First-principles data

amorphous In-Ga-Zn-O (In:Ga:Zn = 10:1:1), O atom (bonded to 2 In and 1 Ga; 2.85 Å from the defect) at an O vacancy holding one H (charge +1; as H on metal; the missing O was bonded to 3 In and 1 Ga; nearest metals Ga at 1.9 Å, In at 2.3 Å, In at 2.5 Å, In at 2.8 Å and In at 3.5 Å) by r2SCAN (remark: not checked against measurements; a learned potential made the glass; without the cell's charged background, about 0.2 eV higher per unit of positive charge; with the core hole its sign may differ) => O 1s BE shift (initial state only) vs. mean O BE of the defect-free film 0.31 eV, initial-state oxygen 1s core-electron binding energy minus that of the same atom without the defect 0.02 eV
amorphous In-Ga oxide (In:Ga = 1:1), O atom (bonded to 1 In and 2 Ga; 3.38 Å from the defect) at an O vacancy with one H 2.1 Å away (charge -1; as H on metal; the missing O was bonded to 3 Ga; the metals nearest to the vacant site are Ga at 1.7 Å, In at 1.7 Å, Ga at 2.7 Å, Ga at 3.3 Å and Ga at 3.4 Å) by r2SCAN (remark: not checked against measurements; a learned potential made the glass; metals trap two of the electrons, and in HSE06 such forms are almost never as stable as charge +1; includes a lasting rearrangement of the glass; without the cell's charged background, about 0.2 eV higher per unit of positive charge; with the core hole its sign may differ) => O 1s BE shift (initial state only) vs. mean O BE of the defect-free film 0.25 eV, initial-state oxygen 1s core-electron binding energy minus that of the same atom without the defect -0.23 eV
Ga-Zn-O in the amorphous phase (Ga:Zn at. ratio 1:5), O atom (bonded to 1 Ga and 2 Zn; to 1 Ga and 3 Zn without the defect; 3.67 Å from the defect) at interstitial H (charge +1; as a hydroxyl; nearest metals Zn at 2.4 Å, Zn at 2.4 Å, Zn at 2.5 Å, Zn at 2.6 Å and Zn at 2.8 Å) by r2SCAN (remark: not checked against measurements; a learned potential made the glass; includes a lasting rearrangement of the glass; without the cell's charged background, about 0.2 eV higher per unit of positive charge; with the core hole its sign may differ) => O 1s BE shift (initial state only) vs. mean O BE of the defect-free film -0.43 eV, initial-state oxygen 1s core-electron binding energy minus that of the same atom without the defect -0.22 eV
amorphous In-Ga-Zn-O (In:Ga:Zn = 1:3:2), O atom (bonded to 1 In, 1 Ga and 1 Zn; 2.81 Å from the defect) at interstitial H (charge +1; as a hydroxyl; nearest metals Zn at 2.2 Å, Zn at 2.4 Å, In at 2.6 Å, Zn at 2.6 Å and Ga at 2.9 Å) by r2SCAN (remark: not checked against measurements; a learned potential made the glass; without the cell's charged background, about 0.2 eV higher per unit of positive charge; with the core hole its sign may differ) => O 1s BE shift (initial state only) vs. mean O BE of the defect-free film 0.02 eV, initial-state oxygen 1s core-electron binding energy minus that of the same atom without the defect 0.07 eV